Computed values

When AlB2-type zirconium diboride ((0001) biaxial strain, ε = -1.2%) is calculated with rSCAN, the mean density of states in a window of roughly ±0.2 eV centred on E<sub>F</sub> is 0.096 states/eV per atom, the energy relative to the unstrained structure is 5.360 meV per atom and the average of the two in-plane principal stresses (tension taken as positive) is -7.055 GPa.